polar Pca2₁ ZrO2 with cation-site fractions of 6.25% La and 6.25% Ta (in-plane lattice fixed to the polar phase's (001) plane at -2% biaxial strain, most stable orientation of this phase, one Zr28La2Ta2O64 special quasirandom structure) was studied in DFT-r2SCAN (remark: not checked against measurements), where its minimum pseudocubic lattice parameter equals 5.005 Å, its intermediate pseudo-cubic cell parameter equals 5.202 Å and its pseudocubic long-axis length equals 5.329 Å.
antipolar orthorhombic (Pbca) Hf0.5Zr0.5O2 with La on 12.5% of the cation sites and compensating vacancies on 3.12% of the O sites (clamped to the polar phase's (001) plane at -2% biaxial strain, in its own lowest orientation, one quasi-random Hf14Zr14La4O62 cell) was studied in DFT-r2SCAN (remark: not checked against measurements), where its minimum pseudocubic lattice parameter equals 5.023 Å, its intermediate pseudo-cubic cell parameter equals 5.202 Å and its pseudocubic long-axis length equals 5.325 Å.
Within DFT-PBEsol, antipolar orthorhombic (Pbca) Hf0.5Zr0.5O2 with Gd on 12.5% of the cation sites and compensating vacancies on 3.12% of the O sites (clamped to the polar phase's (001) plane at +2% biaxial strain, in its own lowest orientation, one quasi-random Hf14Zr14Gd4O62 cell) (remark: not checked against measurements) is found to have a minimum pseudocubic lattice parameter of 5.000 Å, an intermediate pseudo-cubic cell parameter of 5.182 Å and a pseudocubic long-axis length of 5.362 Å.
HfO2 in the tetragonal P42/nmc phase with 3.12% strontium and 6.25% niobium substitution on the cation sublattice (zero pressure, one Hf29Nb2SrO64 SQS) was studied in DFT (LDA) (remark: not checked against measurements; the tetragonal cell is distorted, and is tetragonal only on average), where its minimum pseudocubic lattice parameter equals 5.038 Å, its intermediate pseudo-cubic cell parameter equals 5.044 Å and its pseudocubic long-axis length equals 5.091 Å.
Within DFT-PBEsol, polar orthorhombic (Pca21) Hf0.5Zr0.5O2 with Ba on 6.25% of the cation sites and compensating vacancies on 3.12% of the O sites (clamped to the polar phase's (111) plane at 0% biaxial strain, in its own lowest orientation, one quasi-random Hf15Zr15Ba2O62 cell) (remark: not checked against measurements) is found to have a minimum pseudocubic lattice parameter of 5.033 Å, an intermediate pseudo-cubic cell parameter of 5.113 Å and a pseudocubic long-axis length of 5.286 Å.
Within DFT (LDA), Al/Ta co-doped orthorhombic Pbcn HfO2 with 6.25% Al and 6.25% Ta on the cation sites (in-plane lattice fixed to the polar phase's (001) plane at -2% biaxial strain, most stable orientation of this phase, one Hf28Al2Ta2O64 special quasirandom structure) (remark: not checked against measurements) is found to have a minimum pseudocubic lattice parameter of 4.842 Å, an intermediate pseudo-cubic cell parameter of 5.075 Å and a pseudocubic long-axis length of 5.611 Å.
tetragonal (P42/nmc) ZrO2 with Ca on 6.25% of the cation sites and Nb on 12.5% of the cation sites (stress-free, one quasi-random Zr26Nb4Ca2O64 cell) was studied in DFT-HSE06 (remark: not checked against measurements; the tetragonal cell is distorted, and is tetragonal only on average), where its minimum pseudocubic lattice parameter equals 5.080 Å, its intermediate pseudo-cubic cell parameter equals 5.101 Å and its pseudocubic long-axis length equals 5.306 Å.
Within DFT-r2SCAN, ZrO2:La,H (P21/c monoclinic) with 3.12% cation-site La and 1.56% anion-site H (zero pressure, one Zr31LaO63H SQS) (remark: not checked against measurements) is found to have a minimum pseudocubic lattice parameter of 5.171 Å, an intermediate pseudo-cubic cell parameter of 5.238 Å and a pseudocubic long-axis length of 5.340 Å.
Within DFT (LDA), ZrO2 in the tetragonal P42/nmc phase with 3.12% aluminum and 3.12% vanadium substitution on the cation sublattice (zero pressure, one Zr30AlVO64 SQS) (remark: not checked against measurements) is found to have a minimum pseudocubic lattice parameter of 5.020 Å, an intermediate pseudo-cubic cell parameter of 5.034 Å and a pseudocubic long-axis length of 5.098 Å.
t-phase Hf0.5Zr0.5O2 (P42/nmc) doped with 3.12% Sc (cation-site basis) and 1.56% H (anion-site basis) (zero pressure, one Zr16Hf15ScO63H SQS) was studied in DFT (LDA) (remark: not checked against measurements), where its minimum pseudocubic lattice parameter equals 5.015 Å, its intermediate pseudo-cubic cell parameter equals 5.015 Å and its pseudocubic long-axis length equals 5.099 Å.
Sr:Hf0.5Zr0.5O2 in the antipolar Pbca phase, 3.12 cation% Sr, with compensating V_O on 1.56% of O sites (in-plane lattice fixed to the polar phase's (111) plane at -3% biaxial strain, most stable orientation of this phase, one Zr16Hf15SrO63 special quasirandom structure) was studied in DFT-PBEsol (remark: not checked against measurements), where its minimum pseudocubic lattice parameter equals 4.969 Å, its intermediate pseudo-cubic cell parameter equals 5.040 Å and its pseudocubic long-axis length equals 5.185 Å.
Within DFT-r2SCAN, O-deficient, Al-doped monoclinic Hf0.25Zr0.75O2 (P21/c), 6.25% of cation sites holding Al and 1.56% of O sites empty for charge neutrality (zero pressure, one Zr23Hf7Al2O63 SQS) (remark: not checked against measurements) is found to have a minimum pseudocubic lattice parameter of 5.142 Å, an intermediate pseudo-cubic cell parameter of 5.169 Å and a pseudocubic long-axis length of 5.326 Å.
orthorhombic antipolar HfO2 (space group No. 61, Pbca) containing silicon on 3.12% and titanium on 3.12% of its cation sites (zero pressure, one Hf30SiTiO64 SQS) was studied in r2SCAN+rVV10 (remark: not checked against measurements), where its minimum pseudocubic lattice parameter equals 4.972 Å, its intermediate pseudo-cubic cell parameter equals 5.038 Å and its pseudocubic long-axis length equals 5.193 Å.
Within r2SCAN+rVV10, polar orthorhombic (Pca21) ZrO2 with Sc on 12.5% of the cation sites and compensating vacancies on 3.12% of the O sites (in-plane lattice fixed to the polar phase's (001) plane at +2% biaxial strain, most stable orientation of this phase, one Zr28Sc4O62 special quasirandom structure) (remark: not checked against measurements) is found to have a minimum pseudocubic lattice parameter of 5.008 Å, an intermediate pseudo-cubic cell parameter of 5.165 Å and a pseudocubic long-axis length of 5.336 Å.
Within DFT-HSE06, ZrO2 in the tetragonal P42/nmc phase with 12.5% lanthanum and 6.25% tungsten substitution on the cation sublattice (zero pressure, one Zr26La4W2O64 SQS) (remark: not checked against measurements; the tetragonal cell is distorted, and is tetragonal only on average) is found to have a minimum pseudocubic lattice parameter of 5.134 Å, an intermediate pseudo-cubic cell parameter of 5.174 Å and a pseudocubic long-axis length of 5.346 Å.
Within DFT (LDA), antipolar orthorhombic (Pbca) Hf0.75Zr0.25O2 with Gd on 6.25% of the cation sites and compensating vacancies on 1.56% of the O sites (stress-free, one quasi-random Hf23Zr7Gd2O63 cell) (remark: not checked against measurements) is found to have a minimum pseudocubic lattice parameter of 4.992 Å, an intermediate pseudo-cubic cell parameter of 5.033 Å and a pseudocubic long-axis length of 5.201 Å.
antipolar orthorhombic (Pbca) HfO2 with La on 3.12% of the cation sites, Y on 3.12% of the cation sites and compensating vacancies on 1.56% of the O sites (stress-free, one quasi-random Hf30LaYO63 cell) was studied in DFT-PBEsol (remark: not checked against measurements), where its minimum pseudocubic lattice parameter equals 5.009 Å, its intermediate pseudo-cubic cell parameter equals 5.079 Å and its pseudocubic long-axis length equals 5.238 Å.
Within DFT-PBEsol, antipolar orthorhombic (Pbca) Hf0.5Zr0.5O2 with Lu on 6.25% of the cation sites and compensating vacancies on 1.56% of the O sites (clamped to the polar phase's (001) plane at -2% biaxial strain, in its own lowest orientation, one quasi-random Hf15Zr15Lu2O63 cell) (remark: not checked against measurements) is found to have a minimum pseudocubic lattice parameter of 4.944 Å, an intermediate pseudo-cubic cell parameter of 5.143 Å and a pseudocubic long-axis length of 5.251 Å.
Within DFT-r2SCAN, t-ZrO2:Al (P42/nmc) with 12.5% Al on the cation sublattice and 3.12% charge-compensating V_O on the O sublattice (in-plane lattice fixed to the polar phase's (001) plane at +2% biaxial strain, most stable orientation of this phase, one Zr28Al4O62 special quasirandom structure) (remark: not checked against measurements; the tetragonal cell is distorted, and is tetragonal only on average) is found to have a minimum pseudocubic lattice parameter of 5.049 Å, an intermediate pseudo-cubic cell parameter of 5.138 Å and a pseudocubic long-axis length of 5.372 Å.
Within r2SCAN+rVV10, orthorhombic antipolar Hf0.5Zr0.5O2 (space group No. 61, Pbca) containing yttrium on 6.25% and phosphorus on 6.25% of its cation sites (zero pressure, one Hf14Zr14Y2P2O64 SQS) (remark: not checked against measurements) is found to have a minimum pseudocubic lattice parameter of 5.067 Å, an intermediate pseudo-cubic cell parameter of 5.094 Å and a pseudocubic long-axis length of 5.234 Å.
Within DFT (LDA), polar orthorhombic (Pca21) HfO2 with Gd on 6.25% of the cation sites and compensating vacancies on 1.56% of the O sites (in-plane lattice fixed to the polar phase's (001) plane at +1% biaxial strain, most stable orientation of this phase, one Hf30Gd2O63 special quasirandom structure) (remark: not checked against measurements) is found to have a minimum pseudocubic lattice parameter of 4.970 Å, an intermediate pseudo-cubic cell parameter of 5.046 Å and a pseudocubic long-axis length of 5.251 Å.
Within DFT-r2SCAN, P21/c HfO2 with 3.12% of the cations replaced by Ca and 3.12% by W (zero pressure, one Hf30CaWO64 SQS) (remark: not checked against measurements) is found to have a minimum pseudocubic lattice parameter of 5.119 Å, an intermediate pseudo-cubic cell parameter of 5.185 Å and a pseudocubic long-axis length of 5.295 Å.
Within DFT-PBEsol, Mg:HfO2 in the antipolar Pbca phase, 6.25 cation% Mg, with compensating V_O on 3.12% of O sites (in-plane lattice fixed to the polar phase's (001) plane at -2% biaxial strain, most stable orientation of this phase, one Hf30Mg2O62 special quasirandom structure) (remark: not checked against measurements) is found to have a minimum pseudocubic lattice parameter of 4.923 Å, an intermediate pseudo-cubic cell parameter of 5.099 Å and a pseudocubic long-axis length of 5.210 Å.
Sr:HfO2 in the antipolar Pbca phase, 6.25 cation% Sr, with compensating V_O on 3.12% of O sites (in-plane lattice fixed to the polar phase's (001) plane at +2% biaxial strain, most stable orientation of this phase, one Hf30Sr2O62 special quasirandom structure) was studied in DFT-r2SCAN (remark: not checked against measurements), where its minimum pseudocubic lattice parameter equals 4.980 Å, its intermediate pseudo-cubic cell parameter equals 5.136 Å and its pseudocubic long-axis length equals 5.379 Å.
layer-doped t-HfO2 (P42/nmc, La cation fraction 12.5%, adjacent cation planes parallel to the polar phase's ac plane filled in succession, charge compensated by vacancies on 3.12% of the O sublattice) (Hf28La4O62 cell at its equilibrium lattice parameters) was studied in DFT (LDA) (remark: not checked against measurements; the tetragonal cell is distorted, and is tetragonal only on average), where its minimum pseudocubic lattice parameter equals 5.085 Å, its intermediate pseudo-cubic cell parameter equals 5.104 Å and its pseudocubic long-axis length equals 5.106 Å.
antipolar Pbca Hf0.5Zr0.5O2 co-doped with 6.25% Al on the cation sublattice and 3.12% F on the anion sublattice (zero pressure, one Hf15Zr15Al2O62F2 SQS) was studied in DFT (LDA) (remark: not checked against measurements), where its minimum pseudocubic lattice parameter equals 4.956 Å, its intermediate pseudo-cubic cell parameter equals 5.009 Å and its pseudocubic long-axis length equals 5.160 Å.
Within DFT-r2SCAN, non-polar orthorhombic (Pbcn) ZrO2 with Ba on 6.25% of the cation sites and Ta on 12.5% of the cation sites (stress-free, one quasi-random Zr26Ta4Ba2O64 cell) (remark: not checked against measurements) is found to have a minimum pseudocubic lattice parameter of 4.998 Å, an intermediate pseudo-cubic cell parameter of 5.259 Å and a pseudocubic long-axis length of 5.700 Å.
Ga:Hf0.5Zr0.5O2 in the antipolar Pbca phase, 12.5 cation% Ga, with compensating V_O on 3.12% of O sites (in-plane lattice fixed to the polar phase's (111) plane at +2% biaxial strain, most stable orientation of this phase, one Hf14Zr14Ga4O62 special quasirandom structure) was studied in DFT-PBEsol (remark: not checked against measurements), where its minimum pseudocubic lattice parameter equals 5.032 Å, its intermediate pseudo-cubic cell parameter equals 5.085 Å and its pseudocubic long-axis length equals 5.264 Å.
Within r2SCAN+rVV10, Mg:HfO2, monoclinic P21/c, with Mg on 3.12% of cation sites, compensating V_O on 1.56% and uncompensated V_O on 1.56% of O sites (zero pressure, one Hf31MgO62 SQS) (remark: not checked against measurements) is found to have a minimum pseudocubic lattice parameter of 5.093 Å, an intermediate pseudo-cubic cell parameter of 5.170 Å and a pseudocubic long-axis length of 5.256 Å.
Within r2SCAN+rVV10, Sn-alloyed polar Pca2₁ HfO2 with Sn on 6.25% of cation sites (in-plane lattice fixed to the polar phase's (001) plane at 0% biaxial strain, most stable orientation of this phase, one Hf30Sn2O64 special quasirandom structure) (remark: not checked against measurements) is found to have a minimum pseudocubic lattice parameter of 5.015 Å, an intermediate pseudo-cubic cell parameter of 5.046 Å and a pseudocubic long-axis length of 5.235 Å.
Within DFT-r2SCAN, Pca2₁ Hf0.5Zr0.5O2:N (3.12% anion-site substitution, 1.56% of O sites vacant for charge compensation) (in-plane lattice fixed to the polar phase's (111) plane at 0% biaxial strain, most stable orientation of this phase, one Hf16Zr16O61N2 special quasirandom structure) (remark: not checked against measurements) is found to have a minimum pseudocubic lattice parameter of 5.054 Å, an intermediate pseudo-cubic cell parameter of 5.095 Å and a pseudocubic long-axis length of 5.270 Å.
antipolar orthorhombic (Pbca) ZrO2 with Ga on 6.25% of the cation sites and compensating vacancies on 1.56% of the O sites (clamped to the polar phase's (001) plane at -3% biaxial strain, in its own lowest orientation, one quasi-random Zr30Ga2O63 cell) was studied in r2SCAN+rVV10 (remark: not checked against measurements), where its minimum pseudocubic lattice parameter equals 4.899 Å, its intermediate pseudo-cubic cell parameter equals 5.103 Å and its pseudocubic long-axis length equals 5.285 Å.